Simulation summary

| formula | symmetry | case | functional | remark | result |
|---|---|---|---|---|---|
| Rb₂TeBr₄I₂ | I4/m, tetragonal | - | PET-MAD-S 1.6 (machine-learned potential) | - | elastic constant C44 4.95 GPa; Poisson's ratio (Hill average) 0.304; longitudinal speed of sound in a polycrystal 2.089 km/s; transverse speed of sound in a polycrystal 1.109 km/s; elastic Debye temperature 109.0 K |
| Ca₅Au₄Ge | P4/mmm, tetragonal | (110)-oriented surface, 7.5 Å thick film | HSE06 | - | theoretical band gap 0.00 eV |
| V₃Al | P4/mmm, tetragonal | (110)-oriented surface, 10.8 Å thick film | SOGGA | - | work function 4.74 eV |
| V₃P | Pm-3n, cubic | As-for-P substitution, 1 in every 8 substituted | r2SCAN | - | substitution energy 0.81 eV |
| TiMoSi | Pnma, orthorhombic | (001)-oriented surface, 8.0 Å thick film | PBEsol+DMFT | - | largest lasting moment of a d shell in the paramagnet 0.117 μB; largest instantaneous moment of a d shell 1.774 μB; mass enhancement of the quasiparticles 1.137 |
| In₃Al₂N₅ | I-4m2, tetragonal | neutral vacancy on the Al sublattice, 50 atoms per supercell, pure elements as reference | r²SCAN+D3(BJ)-ATM | - | formation energy 9.14 eV |
| TaSnSe₂ | P-6m2, hexagonal | (11-20)-oriented surface, 10.2 Å thick film | rVV10 | - | work function 4.30 eV |
| Mn5Si3-type Y₅Si₃ | - | Ca-for-Y substitution (15-fold site), 10% Ca-doped | r2SCAN | - | density of states within about 0.4 eV of the Fermi level 0.551 states/eV per atom |
| La2Zr2O7 | Fd-3m | Fe substituting for Zr, 1 in 8 | r2SCAN | doubtful | theoretical widest gap near the Fermi level 0.822 eV |
| Nb₂Ni₂GeSi | P4mm, tetragonal | neutral vacancy on the Nb sublattice (next to 1 Ge, 4 Nb, 4 Ni and 4 Si), 24-atom host supercell | SCAN+rVV10 | - | density of states within about 0.4 eV of the Fermi level 0.626 states/eV per atom |
| MgRuO₃ | P6₃22, hexagonal | - | MACE-MPA-0 (machine-learned potential) | - | bulk modulus 127 GPa |
| Mg₂Sc₂MnS₆ | C2/m, monoclinic | (110)-oriented surface, 15.7 Å thick film | PET-OMat-S (machine-learned potential) | - | surface energy 0.65 J/m2 |
| NbMo₃Al₂C₂ | P3m1, trigonal | Ge-for-Al substitution (next to 6 Al, 3 Mo and 3 Nb), 1 in every 8 substituted | r²SCAN-L | - | density of states within about 0.4 eV of the Fermi level 0.566 states/eV per atom |
| CaCu₂Zn₂ | I4/mmm, tetragonal | neutral vacancy on the Zn sublattice, 25-atom host supercell | PBEsol | - | density of states within about 0.4 eV of the Fermi level 0.445 states/eV per atom |
| Ba₂LaRh | P4/nmm, tetragonal | (100)-oriented surface, 10.2 Å thick film | HISS+SOC | - | work function 2.39 eV |
| Ti₂WCu | P4/mmm, tetragonal | neutral vacancy on the Ti sublattice, 32 atoms per supercell, pure elements as reference | BEEF-vdW | doubtful: it includes the strain energy of another functional's geometry | formation energy 2.94 eV |
| HfTi₂TaN₄ | P3m1, trigonal | - | r2SCAN | - | formation energy -1.67 eV/atom |
| TaPtSe3Te | Cm | sheet, 3 layers | LDA | doubtful | work function 4.58 eV |
| TiNb₅CoNi₅ | Imm2, orthorhombic | - | PBEsol | - | volume 13.7 Å³/atom |
| ZnWO₄ | P2₁/c, monoclinic | (010)-oriented surface, 11.7 Å thick film | r²SCAN+SOC | - | ionization potential 7.61 eV |
| WAlO₄ | C2/m, monoclinic | vanadium-for-W substitution, 1 in every 6 substituted | AK13 | - | net spin moment of the cell 1 μB; largest spin moment on one atom 1.057 μB |
| NaCd₂InS₄ | I-42m, tetragonal | (100)-oriented surface, 12.1 Å thick film | PBEsol | - | electron affinity 4.45 eV |
| KGa3 | F222 | Al substituting for Ga (5-fold site), 1 in 18 | r2SCAN | - | substitution energy 0.27 eV |
| cristobalite-type PNO | I2₁2₁2₁, orthorhombic | - | HSE06 | - | theoretical widest gap near the Fermi level 6.805 eV; theoretical gap between filled and empty levels 6.805 eV |